DFT results

With PET-MAD-S 1.6+D3(BJ) (machine-learned potential), we obtain for HfPtSe4 (space group P2/m) a bulk elastic modulus of 36 GPa.

With PET-OMat-S (machine-learned potential), we obtain for CoRh4Al5 (space group P4/m) a bulk elastic modulus of 186 GPa.

With MACE-MPA-0 (machine-learned potential), we obtain for Sn2PbSi5 (space group Cm) (at the lattice parameters of Sn2GeSi5) a bulk elastic modulus of 71 GPa.

With DFT (PBEsol), we obtain for CdHg2Se3 (space group Imm2) a bulk elastic modulus of 52 GPa.

With DFT (PBEsol), we obtain for ScYAlN3 (space group P3m1) a bulk elastic modulus of 203 GPa.

With r2SCAN meta-GGA, we obtain for NbSiC2 (space group P3m1) a bulk elastic modulus of 205 GPa.

With DFT (PBEsol), we obtain for wurtzite indium arsenide (space group P63mc) a bulk elastic modulus of 56 GPa. In the lab, InAs (cubic, F-43m) shows a bulk modulus of 58 GPa.

Calculations on BaSrZrTiO6 (space group Pmm2) with SevenNet-l3i5 (machine-learned potential) yield a bulk elastic modulus of 130 GPa.

With PBE+D3(BJ), we obtain for Janus SnSSe (space group P3m1) a bulk elastic modulus of 35 GPa.

With PET-OMat-S (machine-learned potential), we obtain for CoNi2Al (space group R3m) a bulk elastic modulus of 163 GPa.

Calculations on Ta3Se4 (space group C2/m) with PET-OMat-S (machine-learned potential) yield a bulk elastic modulus of 100 GPa.

With DFT (PBEsol), we obtain for barium iron niobate (Ba2FeNbO6) (space group P4/mmm) a bulk elastic modulus of 142 GPa.

With DFT (PBEsol), we obtain for tin (Sn) (space group P63/mmc) a bulk elastic modulus of 42 GPa. Measurements on Sn (I41/amd) find a bulk modulus of 58.2 GPa (cast).

With PET-OMat-S (machine-learned potential), we obtain for W2CrO9 (space group Cmmm) a bulk elastic modulus of 122 GPa.

With r2SCAN+D4, we obtain for CaMg2Sb2 (space group P-3m1) (at the lattice parameters of CaMg2Bi2) a bulk elastic modulus of 35 GPa.

With DFT (PBE), we obtain for YCu2Lu (space group Fm-3m) a bulk elastic modulus of 75 GPa.

Calculations on Al3As2Sb (space group P3m1) with DFT (PBEsol) yield a bulk elastic modulus of 64 GPa.

Calculations on Sn3Si2C (space group I-4m2) with DFT (PBE) yield a bulk elastic modulus of 66 GPa.

Calculations on ScCoPd (space group Imma) with MACE-MPA-0 (machine-learned potential) yield a bulk elastic modulus of 115 GPa.

With MACE-MPA-0 (machine-learned potential), we obtain for BaSr2Ge3O9 (space group P4/mmm) a bulk elastic modulus of 160 GPa.

With DFT (PBEsol), we obtain for CdMg2SeTe2 (space group P3m1) a bulk elastic modulus of 41 GPa.

With DFT (PBEsol), we obtain for HfPtSi (space group Pnma) a bulk elastic modulus of 207 GPa.

Calculations on CsCl-type cesium bromide (space group Pm-3m) with r2SCAN meta-GGA yield a bulk elastic modulus of 16 GPa. In experiments on it, the bulk modulus is 16.7 GPa.

With MACE-MPA-0 (machine-learned potential), we obtain for LuAlNb2O8 (space group Cm) a bulk elastic modulus of 146 GPa.